DFT results

t-zirconia, Si(Zr) defect, using elemental reference phases for the atomic chemical potentials | HSE (remark: a hybrid suits this metal reservoir poorly; not checked against measurements) | formation energy (E_F = E_g/2): 3.16 eV | thermodynamically stable charge state at E_F = E_VBM + E_g/2: 0.00 e | formation energy at the VBM for charge state 0: 3.16 eV
a-HfO2 (6.7 OH/nm²), reaction Hf(MeCp)2Me(OMe) → Hf(MeCp)2(OMe)* + Me* (Hf(MeCp)2Me(OMe) = methoxo(methyl)bis(methylcyclopentadienyl)hafnium), 1.19 nm² periodic slab model | ωB97M-V//r²SCAN+rVV10 (remark: not checked against measurements; one patch of a glass that a learned potential made; other bonds change too) | adsorbed-product state energy with respect to the isolated reactants: -1.10 eV
an isolated pair of neutral He and Na atoms, lowest electronic state found, relative to the separate atoms | scalar-relativistic Hartree-Fock (remark: not checked against measurements) | interaction energy ΔE_int at 0.05 Å: 4641.8 eV | interaction energy ΔE_int at 0.07 Å: 2992.6 eV | interaction energy ΔE_int at 0.1 Å: 1815.7 eV | interaction energy ΔE_int at 0.125 Å: 1291.8 eV | interaction energy ΔE_int at 0.15 Å: 956.4 eV | interaction energy ΔE_int at 0.2 Å: 565.7 eV
B3 aluminum phosphide, Cl(P) defect | r²SCAN | Bader charge of the Cl atom in charge state +2: -0.93 e | Bader charge of the Cl atom in charge state +1: -0.97 e | Bader charge of the Cl atom in charge state 0: -0.94 e